Calculated properties

transition-state theory on optB88-vdW//r²SCAN+rVV10 run on hydroxylated rutile SnO2(110), with 4.7 terminal OH and 4.7 bridging OH per nm², reaction O-H* + MoF6 → O-MoF5* + HF, 1.29 nm² cell, gas at 10 Pa (remark: r2SCAN+rVV10 missed its lab check on sticking probabilities; a lower path may exist; a proton moves first, over the path's highest saddle; includes a surface proton's move; other bonds change too; sensitive to the slab's thickness) finished: Arrhenius activation energy of the reaction from the adsorbed state (250 °C) = 0.25 eV, log10 of the rate constant of the reaction from the adsorbed state in s⁻¹ (250 °C) = 11.1
transition-state theory on rev-vdW-DF2//r²SCAN+rVV10 run on clean TiN(100) surface, reaction Ru(EtCp)2 → C14H17Ru* + H* (by C-H scission, on the surface's metal atoms; Ru(EtCp)2 = bis(ethylcyclopentadienyl)ruthenium) at a full inhibitor layer of diethyl disulfide (bound by Et2S2 → 2 C2H5S*; 2.8 per nm²), less one molecule per cell,, 1.78 nm² surface unit cell, gas-phase pressure of 10 Pa (remark: not checked against measurements; with estimated vibrations) finished: Arrhenius activation energy of the reaction from the adsorbed state (250 °C) = 1.98 eV, log10 of the rate constant of the reaction from the adsorbed state in s⁻¹ (250 °C) = -5.6, log10 of the reaction probability per collision (250 °C) = -18.5
transition-state theory on HSE06-D3(BJ)//r²SCAN+rVV10 run on a-SiO₂ with an OH site density of 4.1 sites/nm², reaction O-H* + HfCp(NMe2)3 → O-Hf(C5H5)(NMe2)2* + HNMe2 (HfCp(NMe2)3 = (cyclopentadienyl)tris(dimethylamido)hafnium) at a full inhibitor layer of (dimethylamino)dimethyl(octyl)silane (bound by SiMe2(nOct)(NMe2) + H* → SiC10H23* + C2H7N; 2.8 per nm²), less one molecule per cell,, 1.45 nm² surface unit cell, gas-phase pressure of 10 Pa (remark: not checked against measurements; an unconfirmed saddle; one patch of a glass that a learned potential made; the reference layer relaxed to a lower form; the slab has a lower form; with estimated vibrations) finished: Arrhenius activation energy of the reaction from the adsorbed state (250 °C) = 1.13 eV, log10 of the rate constant of the reaction from the adsorbed state in s⁻¹ (250 °C) = -1.6, log10 of the reverse rate constant in s⁻¹ (250 °C) = 5.9, log10 of the reaction probability per collision (250 °C) = -13.2
transition-state theory on HSE06-D3(BJ)//r²SCAN+rVV10 run on hexagonal-phase La₂O₃(0001) hydroxylated to 10.0 OH groups/nm², reaction [C6H6N]* + MoCl5 → Cl* + [C6H6N]MoCl4 at a full inhibitor layer of aniline (bound by aniline + OH* → C6H6N* + H2O; 3.3 per nm²), 1.20 nm² surface unit cell, gas-phase pressure of 10 Pa (remark: not checked against measurements; from a constrained structure, not a true saddle; the adsorbed precursor is ionized, so this holds only at about one per cell; the constraint may raise the top; the slab has a lower form; the surface has many forms, and lower ones may exist; with estimated vibrations) finished: Arrhenius activation energy of the reaction from the adsorbed state (400 °C) = 0.49 eV, log10 of the rate constant of the reaction from the adsorbed state in s⁻¹ (400 °C) = 7.5
transition-state theory on HSE06-D3(BJ)//r²SCAN+rVV10 run on Si(100)-(2×1) surface with one NH₂ and one H per dimer and all NH₂ groups aligned on one side of the row, reaction Ru(dmbd)(CO)3 → Ru(dmbd)(CO)2* + CO (Ru(dmbd)(CO)3 = tricarbonyl(2,3-dimethylbutadiene)ruthenium), 1.18 nm² surface unit cell, gas-phase pressure of 10 Pa (remark: r2SCAN+rVV10 missed its lab check on sticking probabilities) finished: Arrhenius activation energy of the reaction from the adsorbed state (250 °C) = 1.66 eV, log10 of the rate constant of the reaction from the adsorbed state in s⁻¹ (250 °C) = -2.9, log10 of the reverse rate constant in s⁻¹ (250 °C) = 7.5, log10 of the reaction probability per collision (250 °C) = -15.2
transition-state theory on optB88-vdW//r²SCAN+rVV10 run on (2×2) oxygen-covered Ru(0001) surface (¼ ML in threefold hcp sites), reaction Ru(EtCp)2 → C14H17Ru* + H* (by C-H scission, on the surface's metal atoms; Ru(EtCp)2 = bis(ethylcyclopentadienyl)ruthenium) at a full inhibitor layer of aniline (bound by aniline → C6H6N* + ½ H2; 4.0 per nm²), 1.76 nm² surface unit cell, gas-phase pressure of 10 Pa (remark: not checked against measurements; with estimated vibrations) finished: Arrhenius activation energy of the reaction from the adsorbed state (250 °C) = 1.94 eV, log10 of the rate constant of the reaction from the adsorbed state in s⁻¹ (250 °C) = -4.7, log10 of the reverse rate constant in s⁻¹ (250 °C) = 8.0, log10 of the reaction probability per collision (250 °C) = -15.8
transition-state theory on r²SCAN+rVV10 run on a-HfO₂ with an OH site density of 6.7 sites/nm², reaction [C6H6N]* + HfCpCl3 → Cl* + [C6H6N]Hf(C5H5)Cl2 (HfCpCl3 = trichloro(cyclopentadienyl)hafnium) at a full inhibitor layer of aniline (bound by aniline + OH* → C6H6N* + H2O; 4.2 per nm²), less one molecule per cell,, 1.19 nm² surface unit cell, gas-phase pressure of 10 Pa (remark: not checked against measurements; from a constrained structure, not a true saddle; one patch of a glass that a learned potential made; with estimated vibrations) finished: Arrhenius activation energy of the reaction from the adsorbed state (250 °C) = 0.83 eV, log10 of the prefactor of the reaction from the adsorbed state in s⁻¹ (250 °C) = 12.0, log10 of the rate constant of the reaction from the adsorbed state in s⁻¹ (250 °C) = 4.0, log10 of the reaction probability per collision (250 °C) = -7.3
transition-state theory on r²SCAN+rVV10 run on amorphous Si3N4 with 4.3 NH2 and 4.3 NH per nm², carrying the product of N-H* + Ru(EtCp)(NC4H4) → N-Ru(EtCp)* + pyrrole, reaction Ru(EtCp)* + H2 → RuH(EtCp)* + H* (with that H on an atom that held the fragment), 1.16 nm² surface unit cell, gas-phase pressure of 10 Pa (remark: not checked against measurements; a higher saddle may lie on the way; a lower path may exist; its edge-sharing tetrahedra may be unusually reactive; one patch of a glass that a learned potential made; the precursor's own reaction is doubtful; the slab has a lower form) finished: Arrhenius activation energy of the reaction from the adsorbed state (250 °C) = 0.88 eV, log10 of the prefactor of the reaction from the adsorbed state in s⁻¹ (250 °C) = 10.4, log10 of the rate constant of the reaction from the adsorbed state in s⁻¹ (250 °C) = 2.0, log10 of the reverse rate constant in s⁻¹ (250 °C) = 4.1, log10 of the forward rate per site in s⁻¹, ignoring the reverse reaction (250 °C) = -5.7
transition-state theory on r²SCAN+rVV10 run on hydroxylated monoclinic ZrO₂ (-111) surface with a bridging OH density of 4.5 nm⁻², reaction O-H* + Ru(EtCp)(dmpd) → O-Ru(EtCp)* + Hdmpd (Ru(EtCp)(dmpd) = (2,4-dimethylpentadienyl)(ethylcyclopentadienyl)ruthenium), 1.33 nm² surface unit cell, gas-phase pressure of 10 Pa (remark: this method missed its lab check on sticking probabilities) finished: Arrhenius activation energy of the reaction from the adsorbed state (250 °C) = 1.45 eV, log10 of the prefactor of the reaction from the adsorbed state in s⁻¹ (250 °C) = 14.2, log10 of the rate constant of the reaction from the adsorbed state in s⁻¹ (250 °C) = 0.2, log10 of the reverse rate constant in s⁻¹ (250 °C) = 5.6, log10 of the reaction probability per collision (250 °C) = -8.9
transition-state theory on r²SCAN+rVV10 run on GaN(0001) with 0.75 ML OH + 0.25 ML H₂O on the surface Ga atoms, reaction Ru(tmm)(CO)3 → Ru(tmm)(CO)2* + CO (Ru(tmm)(CO)3 = tricarbonyl(trimethylenemethane)ruthenium), 1.05 nm² surface unit cell, gas-phase pressure of 10 Pa (remark: this method missed its lab check on sticking probabilities; the polar slab has an unscreened field; the slab has a lower form) finished: Arrhenius activation energy of the reaction from the adsorbed state (250 °C) = 1.69 eV, log10 of the prefactor of the reaction from the adsorbed state in s⁻¹ (250 °C) = 13.1, log10 of the rate constant of the reaction from the adsorbed state in s⁻¹ (250 °C) = -3.2, log10 of the reverse rate constant in s⁻¹ (250 °C) = 8.6, log10 of the reaction probability per collision (250 °C) = -16.1
transition-state theory on r²SCAN+rVV10 run on clean W(110) surface, reaction C8H18O3P* + H2 → OctPO3H2 + H* at a full inhibitor layer of octylphosphonic acid (bound by OctPO3H2 → PC8H18O3* + ½ H2; 5.4 per nm²), 1.48 nm² surface unit cell, gas-phase pressure of 10 Pa (remark: this method missed its lab check on layers' densities and losses) finished: Arrhenius activation energy of the reaction from the adsorbed state (250 °C) = 1.05 eV, log10 of the prefactor of the reaction from the adsorbed state in s⁻¹ (250 °C) = 12.8, log10 of the rate constant of the reaction from the adsorbed state in s⁻¹ (250 °C) = 2.6, Arrhenius activation energy of desorption of the gaseous product (250 °C) = 2.01 eV, log10 of the prefactor of desorption of the gaseous product in s⁻¹ (250 °C) = 24.0, log10 of the rate constant of desorption of the gaseous product in s⁻¹ (250 °C) = 4.7
transition-state theory on r²SCAN+rVV10 run on bare Cu(111), reaction [C2H3O2]* + CoCp(CO)2 → [C2H3O2]Co(C5H5)(CO)* + CO (CoCp(CO)2 = dicarbonyl(cyclopentadienyl)cobalt) at a full inhibitor layer of acetic acid (bound by AcOH → C2H3O2* + ½ H2; 6.7 per nm²), less one molecule per cell,, 1.48 nm² cell, gas at 10 Pa (remark: not checked against measurements; its electronic state is in doubt; with estimated vibrations) finished: Arrhenius activation energy of the reaction from the adsorbed state (250 °C) = 1.73 eV, log10 of the prefactor of the reaction from the adsorbed state in s⁻¹ (250 °C) = 12.6, log10 of the rate constant of the reaction from the adsorbed state in s⁻¹ (250 °C) = -4.1, log10 of the reverse rate constant in s⁻¹ (250 °C) = 12.8, log10 of the reaction probability per collision (250 °C) = -15.7
transition-state theory on HSE06-D3(BJ)//r²SCAN+rVV10 run on amorphous Al2O3 with 7.2 OH per nm², reaction O-H* + InCp → O-In* + CpH (InCp = (cyclopentadienyl)indium) at a full inhibitor layer of aniline (bound by aniline + OH* → C6H6N* + H2O; 4.5 per nm²), less one molecule per cell,, 1.11 nm² cell, gas at 10 Pa (remark: not checked against measurements; one patch of a glass that a learned potential made; the slab has a lower form; with estimated vibrations) finished: Arrhenius activation energy of the reaction from the adsorbed state (250 °C) = 0.90 eV, log10 of the rate constant of the reaction from the adsorbed state in s⁻¹ (250 °C) = 3.7, log10 of the reverse rate constant in s⁻¹ (250 °C) = -1.2, log10 of the reaction probability per collision (250 °C) = -8.8
transition-state theory on rev-vdW-DF2//r²SCAN+rVV10 run on θ-phase TaN(0001) capped by one monolayer of NH in the next N positions, reaction N-H* + MoF6 → N-MoF5* + HF, 0.89 nm² surface unit cell, gas-phase pressure of 10 Pa (remark: this method missed its lab check on sticking probabilities; includes a rearrangement of the surface; its electronic state is in doubt) finished: Arrhenius activation energy of the reaction from the adsorbed state (250 °C) = 1.06 eV, log10 of the rate constant of the reaction from the adsorbed state in s⁻¹ (250 °C) = 1.3
transition-state theory on optB88-vdW//r²SCAN+rVV10 run on clean Rh(111) surface, reaction [C4H9S]* + HfCl4 → Cl* + [C4H9S]HfCl3 at a full inhibitor layer of butanethiol (bound by BuSH → C4H9S* + ½ H2; 7.0 per nm²), less one molecule per cell,, 0.99 nm² surface unit cell, gas-phase pressure of 10 Pa (remark: not checked against measurements; a higher saddle may lie on the way; from a constrained structure, not a true saddle; its electronic state is in doubt; r2SCAN+rVV10's magnetism here may be an artefact; the reference layer relaxed to a lower form; with estimated vibrations) finished: Arrhenius activation energy of the reaction from the adsorbed state (250 °C) = 3.06 eV, log10 of the rate constant of the reaction from the adsorbed state in s⁻¹ (250 °C) = -17.4, log10 of the reaction probability per collision (250 °C) = -30.0
transition-state theory on r²SCAN+rVV10 run on a-InGaZnO₄ with an OH site density of 6.9 sites/nm², reaction O-H* + MoOCl4 → O-MoOCl3* + HCl, 1.16 nm² surface unit cell, gas-phase pressure of 10 Pa (remark: this method missed its lab check on sticking probabilities; a higher saddle may lie on the way; an unconfirmed saddle; from a constrained structure, not a true saddle; includes a rearrangement of the surface; one patch of a glass that a learned potential made; the adsorbed molecule has a nearly broken bond; the slab has a lower form; with estimated vibrations) finished: Arrhenius activation energy of the reaction from the adsorbed state (250 °C) = 1.63 eV, log10 of the prefactor of the reaction from the adsorbed state in s⁻¹ (250 °C) = 13.6, log10 of the rate constant of the reaction from the adsorbed state in s⁻¹ (250 °C) = -2.1
transition-state theory on rev-vdW-DF2//r²SCAN+rVV10 run on Si0.5Ge0.5(100), with OH on each dimer's Si and H on its Ge, on alternate sides of the row, reaction O-H* + Ru(tmm)(CO)3 → O-Ru(CO)3(tmm·H)* (Ru(tmm)(CO)3 = tricarbonyl(trimethylenemethane)ruthenium), 1.22 nm² cell, gas at 10 Pa (remark: this method missed its lab check on sticking probabilities; a lower path may exist; one random arrangement of the alloy; the saddle covers only part of the step; the saddle may be that of another motion) finished: Arrhenius activation energy of the reaction from the adsorbed state (250 °C) = 0.95 eV, log10 of the rate constant of the reaction from the adsorbed state in s⁻¹ (250 °C) = 2.9, log10 of the reverse rate constant in s⁻¹ (250 °C) = 3.8, log10 of the forward rate per site in s⁻¹, ignoring the reverse reaction (250 °C) = -6.2